Simulation summary

formula; symmetry; case; functional; remark; result
gas-phase reaction [Mg(NiPr2)2]2 → 2 Mg(NiPr2)2; -; -; a collision-limit estimate on PBE0-D3(BJ); not checked against measurements; "upper limit of log10 k∞ (k∞ in s⁻¹) at 200 °C 1.9; upper limit of log10 k∞ (k∞ in s⁻¹) at 300 °C 5.3; upper limit of log10 k∞ (k∞ in s⁻¹) at 400 °C 7.7"
GaN; -; oxygen substitutional on nitrogen next to the gallium vacancy, charge -1, spin 1/2, about C1 symmetry, nucleus: N with 4 Ga at 1.94 to 1.96 Å, 2.97 Å from the atom with the most spin; HSE06; -; "isotropic ¹⁴N hfcc 4.48 MHz; dipolar hyperfine coupling T of ¹⁴N (A∥ = A_iso + 2T) 1.98 MHz; ¹⁴N nuclear quadrupole coupling constant -0.06 MHz; Voronoi atomic spin population ρ 0.034 electrons; s contribution to the site's PAW-sphere spin magnetisation 0.002 electrons; p-projected spin magnetization within the atom's PAW sphere 0.025 electrons"
the aqueous cleavage of the Si-O bond of Si(NHSiH3)2(OH)-OSiH3 (a cluster model of silicon oxynitride) by H3PO4; -; 3 further explicit waters, etchant at 1 mol/L, an alternative to the lowest path found, associative path; LC-ωPBE-D3(BJ)/SMD//B3LYP-D4; this method missed its lab check; ΔG‡ at 25 °C (maximum rise in G from the reactants or any prior minimum) 69.8 kJ mol⁻¹
pair of neutral Si and Os atoms in vacuum; -; minimum-energy electronic state among those found; scalar-relativistic r²SCAN; -; "energy gap between the two lowest electronic configurations found at 1.8 Å 0.08 eV; energy gap between the two lowest electronic configurations found at 2 Å 0.14 eV"
wurtzite AlN; P63mc; interstitial Cl; DD-RSH-CAM; "a lower state may be missing; not converged with the cell's size; this method missed its lab check"; "charge-state transition level (−1/+1) referenced to the VBM 3.70 eV; charge-state transition level (−1/+1) under the CBM 2.69 eV"
pair of neutral Cr and Sb atoms in vacuum; -; lowest-energy state found, with respect to the isolated atoms; scalar-relativistic Hartree-Fock; not checked against measurements; "interaction energy at a separation of 0.7 Å 627.9 eV; interaction energy at a separation of 0.8 Å 392.9 eV; interaction energy at a separation of 0.9 Å 259.0 eV; interaction energy at a separation of 1 Å 174.8 eV; interaction energy at a separation of 1.1 Å 117.4 eV; interaction energy at a separation of 1.2 Å 78.21 eV"
the gas-phase dissociative electron attachment e⁻ + CHClI2 → CHClI⁻ + I; -; -; CCSD(T)//ωB97X-D3(BJ); not checked against measurements; 0 K thermochemical threshold energy 0.17 eV
Mo; -; diffusion of molybdenum-site zirconium via molybdenum vacancies, path: the lowest for long-range travel; PBEsol; this method missed its lab check; "activation energy for migration under hydrostatic strain, volume change -1.5% 1.383 eV; activation energy for migration under hydrostatic strain, volume change +1.5% 1.387 eV; migration energy at -2% biaxial strain in the (110) plane for the most favorable orientation 1.301 eV; migration energy at +2% biaxial strain in the (110) plane for the most favorable orientation 1.343 eV; migration energy at -1% strain under uniaxial stress along [100], most favorable orientation 1.369 eV; migration energy at +1% strain under uniaxial stress along [100], most favorable orientation 1.375 eV"
Σ43 (761)[-111] symmetric tilt grain boundary in fcc Ir; -; -; PBEsol + Landauer transport; the same calculation in r2SCAN missed its lab check; "RA product 0.420 fΩ m²; mean electron reflection probability 46.0 %; area-normalized Landauer conductance 1.096 ×10¹⁵ S/m²"
RhAl; Pm3̄m, no. 221; free-standing (111) slab, 1.8 nm thick,, thickness 21 atomic layers, two Al-terminated surfaces, T = 300 K, I ∥ [101̄]; PBEsol on rescaled r²SCAN geometries; not checked against measurements; "ballistic conductance per unit width G/W 10.6 G₀/nm; ballistic conductance per unit area 0.454 ×10¹⁵ S/m²; conductance per unit cross section relative to bulk in the ballistic limit 1.07; conductivity ratio σ/σ_bulk assuming equal, constant relaxation times 0.788"
interstitial O in amorphous In-Ga oxide (In:Ga = 1:2); -; at a site where it rests at charge 0 as a peroxide ion, with O bonded to Ga at 1.97 Å, Ga at 1.99 Å, and O bonded to Ga at 2.13 Å, In at 2.23 Å, Fermi level at the conduction band minimum, against ½O2; r2SCAN; "a learned potential made the glass; not checked against measurements, and a related check on crystals missed; one site in one model"; "ΔEf (charge 0) 1.04 eV; ΔEf (charge -2) -0.72 eV"
TiPt₈; I4/mmm, no. 139; single-crystalline, (100) top surface, I ∥ [001], specularity parameter p = 0 at all surfaces; r²SCAN + a Boltzmann size-effect model; "not checked against measurements; its bulk resistivity comes from a calculation that missed its lab check"; "295 K resistivity of a square nanowire, 5 nm × 5 nm cross-section 26.5 μΩ-cm; 295 K resistivity of a square nanowire, 10 nm × 10 nm cross-section 19.2 μΩ-cm; 295 K resistivity of a square nanowire, 20 nm × 20 nm cross-section 15.2 μΩ-cm"
a regular O atom near the interface of amorphous Al2O3 on amorphous In3GaZn2O8; -; 2.8 Å into the amorphous In3GaZn2O8 from interface 2, total charge +1, reaction: O-H → H on another O, sought towards the channel's middle; HISS; "one path at one site in one model; not checked against measurements"; "ETS − EIS 0.19 eV; back-reaction barrier, Eb,rev 0.21 eV; energy of the final state relative to the initial state -0.02 eV"
amorphous SiO2 with 4.1 OH per nm²; -; "reaction [C2H5O]* + MoF6 → F* + [C2H5O]MoF5 at a full inhibitor layer of ethanol (bound by EtOH + OH* → C2H5O* + H2O; 3.4 per nm²), less one molecule per cell,, 1.45 nm² cell, gas at 10 Pa"; transition-state theory on r²SCAN+rVV10; "not checked against measurements; one patch of a glass that a learned potential made; the slab has a lower form; with estimated vibrations"; "log10 of the frequency factor for reaction of the adsorbed molecule in s⁻¹ at 400 °C 10.5; lg(k/s⁻¹) for the reaction starting from the adsorbed state, 400 °C 3.1"
system of one C atom and an unsupported 1H-WS₂ monolayer with one vacant S site in its upper face; -; where it lands from below; r²SCAN+rVV10; bonds of the sheet break open; total magnetic moment μ_tot (spin contribution) 0.00 μB
amorphous HfO₂ layer between (001)-oriented Ti₃AlC electrodes; -; "Hf atom (bonded to 6 O at 2.05 to 2.76 Å and 1 Al at 2.97 Å; 2.4 Å into the amorphous HfO2 from the electrode's outer plane) in a stack"; r²SCAN ΔSCF; "atoms' shifts narrowly missed their lab check; one small model of the interface; the stack's own moments are left out; a final state screened by an electron from the metal, up to 1 eV under the poorly screened one; the oxide's binding energies are probably too high"; Hf 4f binding-energy shift from gaseous HfF₄ (Fermi-level reference for the solid, vacuum-level reference for the gas) -9.23 eV